Task: estimate the r2SCAN result for tetragonal Fe₃Ni₂ [P4/mmm].
Answer: reflectance (450 nm) 58 %, reflectance (550 nm) 62 %, reflectance (633 nm) 61 % and reflectance (650 nm) 60 %

Task: estimate the r2SCAN+rVV10 result for La4GeAs2 [I-42d].
Answer: band centre from the Fermi level (filled shells, Ge 4p) -1.62 eV, electrons per atom (filled shells, As 4s) 1.5, band centre from the Fermi level (filled shells, As 4s) -10.60 eV, electrons per atom (filled shells, As 4p) 3.7 and band centre from the Fermi level (filled shells, As 4p) -2.76 eV

Q: What does r2SCAN give for monoclinic AgAl₃La₃ [C2/m]?
A: The formation energy is -0.4 eV per atom.

Task: estimate the r2SCAN+rVV10 result for SrSbS3 [C2/m].
Answer: nearest neighbours (S–S) 2.11 Å, nearest neighbours (Sb–S) 2.42 Å and nearest neighbours (Sr–S) 3.00 Å

Task: estimate the r2SCAN+U result for triclinic LiNp₄O₁₂ [P1̄].
Answer: mean Bader charge (Li) 0.92 e, mean Bader charge (Np) 2.86 e and mean Bader charge (O) -1.03 e

Task: estimate the r2SCAN result for monoclinic RhY₂Zn₂ [C2/c].
Answer: states at the Fermi level per eV per atom of its element (Y 4d) 1.09, states at the Fermi level per eV per atom of its element (Rh 4d) 0.50 and states at the Fermi level per eV per atom of its element (Zn 3d) 0.012

Task: estimate the r2SCAN result for Y2PdSn4 [Amm2].
Answer: states at the Fermi level per eV per atom of its element (Y 4d) 0.44, states at the Fermi level per eV per atom of its element (Pd 4d) 0.15, states at the Fermi level per eV per atom of its element (Sn 5s) 0.027 and states at the Fermi level per eV per atom of its element (Sn 5p) 0.23

Q: What does r2SCAN give for tetragonal As₂Nb₃ [P4/m]?
A: The permittivity at 633 nm (ε1) is -0.06 and the permittivity at 633 nm (ε2) is 21.

Q: What does r2SCAN+rVV10 shifted to the HSE06 gap give for C4H4N2O2 [Pbca]?
A: The onset of direct absorption at 1 per μm is 6.71 eV, the calculated onset above band gap is 0.46 eV, the onset of direct absorption at 10 per μm is 7.60 eV, the direct absorption at 589 nm is 0.00 per μm and the efficiency of an ideal solar cell 0.5 μm thick by direct absorption is 0.0 %.

Task: estimate the r2SCAN result for orthorhombic Hf₄Ni₃Rh [Pmm2].
Answer: states at Fermi level with spin-orbit coupling 0.65 per eV per atom and cohesive energy with spin-orbit coupling 5.98 eV/atom

Q: What does r2SCAN+U give for triclinic F₇O₅V₄ [P1]?
A: The electron mass (along [110]) is 2.2 m_e and the electron mass (at 2° from [1−10]) is 3.6 m_e.

Task: estimate the r2SCAN+U result for orthorhombic Cl₅O₂U₂ [Cmmm].
Answer: electron density of states mass 7.6 m_e, effective density of conduction states at 300 K 5.2e+20 per cm³, distance to the next conduction band of its spin 0.94 eV, hole mass 4.2 m_e, hole density of states mass 8.7 m_e and effective density of valence states at 300 K 6.5e+20 per cm³